First-principles data

revTPSS predicts that MoP [No. 225] (remark: doubtful: it includes the strain energy of another functional's geometry) has an energy per atom referenced to the WC-type structure of 709.5 meV per atom.

PET-OMAD-S (machine-learned potential) predicts that delta-NbN has an energy per atom referenced to the WC-type structure of 167.6 meV per atom.